Computed values

* alpha-quartz SiO2 (space group P3221), Sn on Si's site next to interstitial Cu, charge +1, atom: Sn with 4 O at 1.89 to 1.99 Å, part of the defect: HSE06 ΔSCF on r2SCAN geometries (remark: such values missed their lab check, which had only other elements) Sn 3d core-level binding energy shift relative to substitutional Sn on the Si site in charge state 0 1.17 eV
* Al0.75Sc0.25N:Ga (50 cat%), layered hexagonal structure with the layers fixed flat, fully relaxed, single Ga24Sc12Al12N48 SQS: HSE06 on r2SCAN+rVV10 geometries (remark: this method missed its lab check) calculated bandgap energy (counting any defect levels) 3.19 eV
* amorphous indium gallium zinc oxide with an atomic ratio of In:Ga:Zn = 2:1:2, Zn atom (bonded to 4 O; 3.87 Å from the defect) at an O vacancy holding one H (charge -1; as H on metal; the missing O was bonded to 2 Ga and 1 Zn; nearest metals Zn at 1.7 Å, Ga at 1.8 Å, Ga at 2.6 Å, Zn at 2.9 Å and In at 3.2 Å): HSE06 on r2SCAN geometries (remark: such values missed their lab check; a learned potential made the glass; it may ionize in a larger cell; metals trap two of the electrons, and in HSE06 such forms are almost never as stable as charge +1; includes a lasting rearrangement of the glass) ⁶⁷Zn quadrupole coupling constant (C_Q) 15.4 MHz
* amorphous indium gallium oxide with an atomic In:Ga ratio of 1:2, O atom (bonded to 2 In and 1 Ga; to 2 In and 2 Ga without the defect; 3.16 Å from the defect) at an O vacancy (charge 0; the missing O was bonded to 4 Ga; nearest metals Ga at 1.8 Å, Ga at 2.1 Å, Ga at 2.3 Å, Ga at 2.3 Å and Ga at 3.2 Å): HSE06 on r2SCAN geometries (remark: such values missed their lab check; a learned potential made the glass) ¹⁷O C_Q -2.05 MHz
* Zr adatom on the mixed Si/Zr-terminated ZrSi(001) surface (CrB structure), surface reconstruction not considered: r2SCAN meta-GGA (remark: this method missed its lab check on pure metals' adatoms; its lowest form is Zr on Si's site plus Si adatom; uses lower magnetic states in which it wasn't relaxed; this ideal face wouldn't be stable in equilibrium) migration barrier along [100] 2.46 eV, activation energy for diffusion along [100] (formation + migration), stoichiometric crystal at 300 °C 4.11 eV, saddle-point energy for migration along [100] relative to the path's lowest metastable state 1.85 eV, barrier height for migration crosswise to [100] 2.46 eV, Q⊥ (E_f + Em) for diffusion perpendicular to [100], stoichiometric crystal at 300 °C 4.11 eV, migration energy perpendicular to [100] referenced to the lowest metastable state on the path 1.85 eV
* low-density amorphous structure of InGaZnO4 at 5.53 grams per cubic centimetre, O atom (bonded to 1 Ga and 2 Zn; 2.52 Å from the defect) at an O vacancy holding two H (charge +2; as one H on metal and a hydroxyl; the missing O was bonded to 2 In and 2 Zn; nearest metals In at 1.9 Å, In at 2.1 Å, Zn at 2.4 Å, Zn at 3.1 Å and Ga at 3.6 Å): r2SCAN meta-GGA (remark: not checked against measurements; a learned potential made the glass; without the cell's charged background, about 0.2 eV higher per unit of positive charge; with the core hole its sign may differ) O 1s XPS binding energy shift (initial-state approximation) referenced to the mean of all O sites in the defect-free film 0.19 eV, O 1s binding energy shift without final-state effects, relative to the same atom in the absence of the defect 0.54 eV
* ScOsB2 (space group #62), r2SCAN-optimized geometry with lattice parameters b < a < c: r2SCAN meta-GGA vF (Fermi-surface average) 2.58 ×10⁵ m/s
* gaseous Ni(OMe)2, name: dimethoxonickel: CCSD(T)//ωB97X-D3(BJ) (remark: not checked against measurements; a ground state's spin is unsure) AIE 9.33 eV
* electron-impact cracking of IrO2H2 gas to IrO2H⁺ + H + 2e⁻: CCSD(T)//ωB97X-D3(BJ) (remark: not checked against measurements; some of this molecule's thresholds have a large triples correction) thermodynamic threshold (T = 0 K) 12.52 eV
* CsCl-type CaHg, cell and coordinates from the r²SCAN meta-GGA: DFT (PBEsol) vF (Fermi-surface average) 8.77 ×10⁵ m/s
* GaSb (space group #216), extrinsic stacking fault (ESF) on (111): HSE06 on r2SCAN geometries (remark: not checked against measurements) fault energy per unit area 41.3 mJ/m²
* clean silicon (001) 2×1 surface with SB steps of the rebonded type, reaction GeH2(g) → GeH2* (addition to dangling bonds; the Ge atom bridges the two sites) at the two atoms of the upper terrace's last dimer (bare Si and bare Si), lateral cell area of 4.73 nm²: RPBE//r2SCAN+rVV10 (remark: not checked against measurements; the steps were kept buckled, though a level form with spins is lower in some methods) reaction energy at the most stable site found, from separated reactants to product -2.37 eV
* aqueous cleavage of the Si-O bond of SiF3-OB(OH)3⁻ (a cluster model of borosilicate glass) by acid hydrolysis with H3O⁺, 3 additional explicit H₂O, etchant at 1 mol L⁻¹, associative reaction path: PBE0-D3(BJ)/SMD//B3LYP-D4 (remark: this method missed its lab check) G(reactant complex) − G(separated reactants) at 25 °C -9.6 kJ mol⁻¹, relative Gibbs energy of TS1 (Si-O formation, 25 °C, separated reactants taken as zero) 14.4 kJ mol⁻¹, Gibbs energy change from the separated reactants to the first intermediate (adduct) at 25 °C 7.3 kJ mol⁻¹, free energy of the hydrogen-transfer transition state TS2 with respect to the isolated reactants at 25 °C 18.7 kJ mol⁻¹, free energy of intermediate 2 (an adduct) with respect to the isolated reactants at 25 °C 7.6 kJ mol⁻¹, free energy of the H-transfer transition state TS3 relative to the isolated reactants at 25 °C 11.2 kJ mol⁻¹
* LaNi2Si2 (space group #139), cell and coordinates from the r²SCAN meta-GGA: r2SCAN + spin-orbit coupling + Boltzmann transport with a constant mean free path (remark: the same calculation in r2SCAN missed its lab check) apparent charge-carrier density from the modulus of the mean Hall constant at 295 K 10.2 ×10²² cm⁻³, Hall mobility per nm of mean free path at 295 K 0.531 cm² V⁻¹ s⁻¹
* AlN, O_N center, charge -1, atom: O with 3 Al at 1.74 to 1.83 Å, part of the defect: PBEsol ΔSCF on r2SCAN geometries (remark: such values missed their lab check) O 1s core-level binding energy shift relative to substitutional O on the N site in charge state +1 -3.23 eV
* TiO2 in the rutile structure with Sc on 2 of the Ti sites and 1 O site left vacant in 16 formula units, lowest-energy ordering found, stress-free lattice, symmetry P1, ideal rutile axes chosen so that a ≤ b, single domain, mechanically clamped response at 0 K: DFT (PBEsol) (remark: the same calculation in r2SCAN+rVV10 missed its lab check; the rutile cell can't hold a distortion that may lower it; a very soft mode makes the permittivity uncertain along one axis; the cell is polar, so this may be a frozen ferroelectric's response; undoped rutile TiO2 comes out much too soft) avg. static dielectric constant κ 168, εa(0) 75.0, static εr along b 75.8, εc(0) 354